MgLa2Zn3Al4 (P-4m2) by PET-MAD-S 1.6 (machine-learned potential) -> bulk modulus K 67 GPa
KLiBe2As2 (P-3m1) by PBEsol -> bulk modulus K 37 GPa